Computed values

| crystal | space group | system | functional | result | expt. |
|---|---|---|---|---|---|
| D03 Mg₃Tb | - | - | r²SCAN | ρ 3.95 g/cm3; formation energy with respect to competing phases -24 meV per atom; DOS at EF 0.45 per eV per atom | - |
| tetragonal Hf₂Ba₃O₇ | I4/mmm, tetragonal | - | r²SCAN+rVV10 | ρ 7.78 g/cm3; formation energy with respect to competing phases -1 meV per atom; energy of cohesion 6.92 eV per atom | - |
| rhombohedral chromium sesquioxide | R3̄c, rhombohedral | - | r²SCAN+U | ρ 5.20 g/cm3; formation energy with respect to competing phases -156 meV per atom | density = 5.21 g/cm³ (corundum) |
| triclinic Al₁₅Mg₂₄AsN₃₂ | P1, triclinic | ISPIN = 1 | r²SCANh | ρ 3.23 g/cm3 | - |
| tetragonal bismuth copper selenium oxide | P4/nmm, tetragonal | - | r²SCAN | ρ 8.80 g/cm3; formation energy with respect to competing phases -9 meV per atom; energy of cohesion 3.60 eV per atom | density = 8.9 g/cm³ (ZrCuSiAs type, 298 K, theoretical density from lattice parameters) |
| Sc3AlTiGe3O14 | Cm | no spin | r²SCAN | ρ 4.90 g/cm3; energy of cohesion 6.08 eV per atom | - |
| tetragonal MgSc₄ | I4/mmm, tetragonal | - | r²SCAN+rVV10 | ρ 2.77 g/cm3; formation energy with respect to competing phases 28 meV per atom; energy of cohesion 3.72 eV per atom; DOS at EF 0.64 per eV per atom | - |
| monoclinic Bi₂Si₂O₇ | C2/m, monoclinic | - | r²SCAN | ρ 6.38 g/cm3; formation energy with respect to competing phases 53 meV per atom; energy of cohesion 5.31 eV per atom | - |